With ωB97X-D3(BJ), we obtain for gaseous Ta(NtBu)(NEtMe)3⁻ (doublet, anion of: (tert-butylimido)tris(ethylmethylamido)tantalum (TBTEMT)) (remark: the ion is at best metastable) a lowest Hirshfeld spin population on one ethylmethylamido ligand of 0.03 and a highest Hirshfeld spin population on one ethylmethylamido ligand of 0.10.
With ωB97X-D3(BJ), we obtain for gaseous Ta(NtBu)(NEtMe)2 (name: (tert-butylimido)bis(ethylmethylamido)tantalum) a lowest Hirshfeld spin population on one ethylmethylamido ligand of 0.01 and a highest Hirshfeld spin population on one ethylmethylamido ligand of 0.03.